amorphous oxide with a metal composition of In:Ga:Zn = 1:1:2, O atom (of a hydroxyl; neighbours In at 2.12 Å (which has 5 O), In at 2.17 Å (5 O); H at 0.981 Å; 0.98 Å from the defect) at interstitial H (charge -1; as a hydroxyl; nearest metals In at 2.5 Å, In at 2.6 Å, In at 2.8 Å, Zn at 2.8 Å and Ga at 3.0 Å)
functional: r²SCAN ΔSCF
remark: a learned potential made the glass; metals trap two of the electrons, and in HSE06 such forms are almost never as stable as charge +1; includes a lasting rearrangement of the glass; without the cell's charged background, about 0.2 eV higher per unit of positive charge
core-level O 1s binding-energy shift (relative to its element's mean in the defect-free film): 1.00 eV

cubic diamond (C), substitutional Ga, μ_tot(q = 0) = 1 μB, μ_tot(q = -1) = 0 μB
functional: DFT-r2SCAN
remark: this method missed its lab check
transition level above valence band (0/-1): 0.66 eV
transition level below conduction band (0/-1): 3.69 eV

gas-phase DEA reaction CHClI + e⁻ → CHCl⁻ + I
functional: ωB97M-V//ωB97X-D3(BJ)
remark: not checked against measurements
thermochemical threshold energy at 0 K: 1.07 eV

near-interface interstitial H atom in the pseudomorphic Al0.25Ga0.75N-on-GaN(0001) stack, 5.0 Å into the Al0.25Ga0.75N from interface 1, the Ga face, (0001), of GaN against Al0.25Ga0.75N, bonded to 1 N at charge +1, bonded to 1 Al + 2 Ga at charge -1, Fermi level at the VBM of GaN, against H2 molecules
functional: DFT-r2SCAN
remark: one site in one model; not checked against measurements
formation energy (charge +1): 0.05 eV
formation energy (charge 0): 2.92 eV
formation energy (charge -1): 4.36 eV

Ti substituting for Ru at the metastable form of the coincidence interface of RuAl(110) with O-terminated α-quartz SiO2(0001), most energetically favourable site, 1 impurity atom per 1.26 nm², cell matching 10:6, misorientation 0°, strain on SiO2 1.1%/-1%
functional: DFT-r2SCAN
remark: an idealized interface, with no sites tried inside the SiO2; the partner has distorted; the clean interface may be only metastable; the host has moments that may be an artifact; the interface was relaxed in a higher electronic state
shortest Ti-O distance from the solute: 1.95 Å
shortest Ti-Ru distance from the solute: 2.46 Å
Bader charge of the Ti solute: 1.67 e
Hirshfeld magnetic moment of the Ti solute: 0.01 μB
Voronoi volume of the Ti solute: 14.3 Å³

hexagonal GaN, Li–vacancy complex (Li_Ga–V_N), μ_tot(q = +1) = 0 μB, μ_tot(q = 0) = 1 μB
functional: HSE06 + one-dimensional multiphonon theory
remark: one charge is never the lowest (negative U); such values missed their lab check badly, and real capture can be far faster
direct multiphonon capture cross-section at 300 K (electron capture at charge +1): 1.3e-14 cm²
direct multiphonon capture cross-section at 150 K (electron capture at charge +1): 5.1e-15 cm²
direct multiphonon capture cross-section at 450 K (electron capture at charge +1): 2.4e-14 cm²
direct multiphonon capture coefficient at 300 K (electron capture at charge +1): 3.3e-07 cm³/s
activation energy of the capture cross-section near 300 K (electron capture at charge +1): 0.04 eV
direct multiphonon capture cross-section at 300 K (hole capture at charge 0): 4.4e-16 cm²

ZnCl2 bulk phase (space group Pna21), etch reaction ZnCl2(s) + CO(g) → ZnCl2(CO)(g)
functional: RPBE//r²SCAN+rVV10
remark: only r2SCAN+rVV10 has a lab check's verdict
overall reaction energy per atom removed: 0.43 eV

single Mo adatom at a close-packed step on Mo(110) with Si in every other edge site
functional: RPBE
remark: the same calculation in r2SCAN+rVV10 missed its lab check on barriers; the adatom is metastable, as it's lower once it enters or rearranges the surface; the added element's arrangement is assumed
hopping barrier on the upper terrace: 0.584 eV
hopping barrier along the step's foot: 0.675 eV
barrier for descending the step by a hop, from its upper edge: 1.551 eV
Ehrlich-Schwoebel barrier by a hop (descent saddle less terrace saddle): 1.590 eV
barrier for descending the step by exchange, from its upper edge: 0.719 eV
Ehrlich-Schwoebel barrier by exchange (descent saddle less terrace saddle): 0.757 eV

O-site vacancy in amorphous quaternary In–Ga–Zn–O, In:Ga:Zn = 1:1:4, mean of the samples
functional: HISS + transition-state theory with r²SCAN prefactors
remark: a learned potential made the glass; not checked against measurements
activation energy of the defect's diffusivity (charge +2, 100 to 400 °C): 1.78 eV

4H-SiC (space group P63mc), interstitial Co, with the pure elements as reservoirs
functional: DFT-HSE06
remark: a lower state may be missing; a hybrid suits this metal reservoir poorly; not checked against measurements
formation energy with Fermi level in mid gap: 4.03 eV
most stable charge with Fermi level in mid gap: 1 e
formation energy with Fermi level at valence band top (charge +1): 2.46 eV
formation energy with Fermi level at valence band top (charge -1): 6.52 eV

AlN (space group No. 186), WZ, (11-22)[11-2-3] shear loading, other σ_ij = 0
functional: DFT-PBEsol
true shear stress (at 14.9% shear strain): 11.5 GPa
true shear stress (at 15.8% shear strain): 10.9 GPa
true shear stress (at 17.5% shear strain): 6.96 GPa

H_i in a-In-Ga-Zn-O (In:Ga:Zn = 1:4:1), 174-atom cell, configuration 2
functional: HSE06 (relaxed in HSE06)
remark: a learned potential made the glass; the activation energy is too high, to judge by measurements
long-range migration barrier from the deepest site (charge +1): 1.42 eV